RPBE//rev-vdW-DF2 gives the reaction C2H4* → CH2CH* + H* on Si-terminated C54-TiSi2(111) (remark: not checked against measurements) a Δ_rE for separately adsorbed species of 0.08 eV.
ωB97X-D3(BJ) predicts that gaseous RhCl(CO)2⁺ (doublet, cation of: dicarbonylchlororhodium) has a ZPVE of 0.475 eV, a smallest harmonic wavenumber of 25 cm^-1 and a maximum harmonic vibrational wavenumber of 2329 cm^-1.
ωB97X-D3(BJ) predicts that gaseous Ni(EtCp)F (name: (ethylcyclopentadienyl)fluoronickel) has a ZPVE of 3.897 eV.
DD-RSH-CAM gives interstitial titanium (Ti_i) in zinc-blende gallium arsenide (remark: a lower state may be missing; this method missed its lab check on levels) a PL band width W(300 K) for electron capture by the +2 state of 0.18 eV.
GGA-PBEsol gives perovskite (SrTiO3)_8 containing 3 Sr-site La and 3 Ti-site Al (one quasi-random cell, stress-free, space group P1, pseudocubic axes a ≤ b ≤ c, single domain at 0 K and fixed strain) (remark: the same calculation in r2SCAN+rVV10 missed its lab check; a very soft mode makes the permittivity uncertain along one axis; omits the quantum motion that keeps real SrTiO3 non-polar) an average static dielectric constant of 106, a static dielectric constant ε_0 in the a direction of 101, a zero-frequency dielectric constant for E ∥ b of 169 and a static k value in the c direction of 47.2.
r²SCAN predicts that the inversion boundary (IDB* model) with (10-10) boundary plane in beryllium oxide (space group P63mc, No. 186) (under 2% compressive biaxial strain in the plane, repeated every 30 Å) (remark: not checked against measurements) has a theoretical band gap reduction of 0.054 eV, a VBM shift relative to the perfect crystal of 0.038 eV and a ΔE_c relative to the perfect crystal (positive = higher in energy) of -0.016 eV.
HSE06 on r2SCAN+rVV10 geometries predicts that ML MoS2 atop polar ML CuInP2Se6 (2×2 on 1×1 cells, the polar layer strained to fit, the polar layer's dipole towards MoS2, which lies on its side with the Cu) (remark: not checked against measurements) has a valence band maximum relative to the vacuum above (at Γ in the supercell's folded zone) of -6.009 eV, a share of the VBM partial charge density in layer 1 from the bottom of 100 %, a share of the VBM partial charge density in layer 2 from the bottom of 0.00 %, a conduction band minimum relative to the vacuum above (at K in the supercell's folded zone) of -4.213 eV, a layer 1 character of the conduction-band minimum (bottom layer = 1) of 0.00 % and a layer 2 character of the conduction-band minimum (bottom layer = 1) of 100 %.
ωB97M-V/SMD//B3LYP-D4 predicts that Si–N bond cleavage in SiH3-NHSiH3 (a cluster model of H-rich nitride or polysilazane) by OH⁻ in aqueous solution (3 further explicit waters, etchant at 1 mol/L, associative path) (remark: this method missed its lab check) has a Gibbs free energy of the reactant complex relative to the separated reactants at 25 °C of 32.7 kJ/mol, a Gibbs free energy of the first transition state (Si-O bond formation) relative to the separated reactants at 25 °C of 42.8 kJ/mol, a ΔG(INT) vs. separated reactants (adduct, 25 °C) of 18.4 kJ/mol, a Gibbs energy of the Si–N cleavage/H-transfer transition state TS2 at 25 °C relative to the reactants at infinite separation of 40.9 kJ/mol and a G_rel of the product complex (25 °C, reference: infinitely separated reactants) of -30.2 kJ/mol.
r2SCAN+rVV10 predicts that a free-standing (001) film of 6 cation layers cut from non-polar orthorhombic (Pbcn) Hf0.5Zr0.5O2 (indexed on a 5.0 × 5.7 × 5.2 Å cell, Hf and Zr in alternate planes, bare) (remark: not checked against measurements) has a surface energy σ (mean of both faces) of 1.94 J/m2, an E_rel (reference: bulk monoclinic P21/c) of 699.4 meV per cation, a relative energy of the parent bulk polymorph, referenced to bulk monoclinic P21/c of 131.8 meV per cation and an absolute vacuum-level difference between the two surfaces of 0.00 eV.
rev-vdW-DF2 predicts that the reaction Nb(N(CH3)2)5* + H* → Nb(N(CH3)2)4* + HN(CH3)2* on Si-terminated NbSi2(10-12) (remark: the saddle is only one stage's, and another may be higher; DFT didn't follow the whole path) has a d_TS(Nb-N), breaking bond of 2.19 angstrom, a N-H separation at the saddle point for the nascent bond of 1.65 angstrom, a ν‡ (magnitude of the imaginary frequency, fixed slab) of 374 cm^-1, a total net Bader charge of the adsorbed species in the TS geometry of -0.10 e and a ZPE difference between transition state and initial state of -0.01 eV.
ωB97M-V//ωB97X-D3(BJ) predicts that the gas-phase protolysis CoCp(CO)2 + HCl → CoCl(CO)2 + CpH (remark: this method missed its lab check on transition metals' reaction enthalpies) has an enthalpy change from reactants to products at 298 K of 25.4 kJ/mol, a reaction Gibbs free energy (T = 100 °C, p = 1 bar) of 2.6 kJ/mol, a reaction Gibbs free energy (T = 200 °C, p = 1 bar) of -3.2 kJ/mol, a reaction Gibbs free energy (T = 300 °C, p = 1 bar) of -8.9 kJ/mol and a reaction Gibbs free energy (T = 400 °C, p = 1 bar) of -14.4 kJ/mol.
HSE06 on r2SCAN+rVV10 geometries gives La substituting for Hf paired with an O vacancy at the 180° domain wall on (100) in polar orthorhombic (Pca2₁) HfO2 (with the tetragonal pattern kept and the polar layers in register, charge +1, defect at (0.5, 0, 0.5) and (0.25, -0.25, 0.25) of the non-polar parent's cell, 3-fold O site, one defect per 51 Å² of wall) (remark: not checked against measurements; the defect changes its form as the wall passes; a layer can be half reversed, so the wall's places are only nominal; the wall slides freely from some places; the fixed cell favours places midway through a step; uncorrected for its images' field, which can attract the wall) a domain-wall binding energy of the defect (positive = bound) of 0.320 eV.